DFT results

CoNi4Cu [P4/mmm], (101) surface, 7.2 Å film | EAM (force field) | surface formation energy: 2.0 J/m^2
tetragonal Mg5Ag4Cu(1 0 1) slab [P4/mmm], 12.6 Å slab | HSE06 (remark: doubtful: it includes the strain energy of another functional's geometry) | surface formation energy: 1.1 J/m^2
rhombohedral Ag2ZrCl6(10-11) slab [R-3], 10.9 Å slab | r2SCAN (remark: doubtful: it includes the strain energy of another functional's geometry) | surface formation energy: 0.1 J/m^2
tetragonal SrPtAl2Si(1 0 0) slab [I4mm], 8.4 Å slab | PBEsol | surface formation energy: 1.2 J/m^2
monoclinic Cu2CdIn2Se5(0 1 0) slab [Cm], 6.2 Å slab | HSE12 (remark: doubtful: it includes the strain energy of another functional's geometry) | surface formation energy: 0.5 J/m^2
rhombohedral HgSbAs(11-20) slab [R3m], 9.7 Å slab | TM (remark: doubtful: it includes the strain energy of another functional's geometry) | surface formation energy: 0.4 J/m^2
tetragonal V4Al5(0 0 1) slab [I4/mmm], 7.1 Å slab | PET-OMat-S (machine-learned potential) | surface formation energy: 1.7 J/m^2
Hg3STe2 [Imm2], (010) surface, 13.4 Å film | r2SCAN+rVV10 (remark: doubtful: it includes the strain energy of another functional's geometry) | surface formation energy: 0.2 J/m^2
MgYPt2 [Fm-3m], (110) surface, 9.4 Å film | PBEsol | surface formation energy: 1.1 J/m^2
orthorhombic Pd5NiGeSi2(0 1 0) slab [Amm2], 5.6 Å slab | HSE03 (remark: doubtful: it includes the strain energy of another functional's geometry) | surface formation energy: 1.4 J/m^2
MgPbF6 [R-3], (11-20) surface, 5.3 Å film | PBEsol | surface formation energy: 0.5 J/m^2
Zr2W2C3 [R-3m], (11-20) surface, 7.8 Å film | r2SCAN (remark: doubtful: the cells may differ in a second way, such as a distortion that only some of them made, so their differences needn't come from the stated change) | surface formation energy: 3.0 J/m^2
monoclinic Rb2Cd2SSe2(1 1 0) slab [C2/m], 12.2 Å slab | AM05 (remark: doubtful: it includes the strain energy of another functional's geometry) | surface formation energy: 0.3 J/m^2
tetragonal CsCo2S2(1 0 1) slab [I4/mmm], 10.7 Å slab | PBEsol | surface formation energy: 0.6 J/m^2
tetragonal ordered NbW0.5Mo0.5(1 1 0) slab [P4/mmm], 6.8 Å slab | BEEF-vdW (remark: doubtful: it includes the strain energy of another functional's geometry) | surface formation energy: 2.9 J/m^2
TiSiO4 [Cmmm], (010) surface, 9.4 Å film | PET-OMAD-S (machine-learned potential) | surface formation energy: 1.3 J/m^2